Computed values

InGaZnO$_4$ quenched into the amorphous state at 270 K ps⁻¹, O atom (neighbours Ga at 1.87 Å (which has 4 O), Zn at 1.98 Å (4 O), Zn at 2.07 Å (4 O), In at 2.20 Å (6 O)), pristine, quenched model 1, 1 eV broadening, energies calibrated against the measured ZnO peak
functional: LAK with a full core hole on r2SCAN geometries
remark: not checked against measurements; a learned potential made the glass
O K-edge XAS peak cross-section (1st of 2 peaks): 0.95 Mb
O K-edge XANES peak height (absolute cross section, 2nd of 2 peaks): 1.05 Mb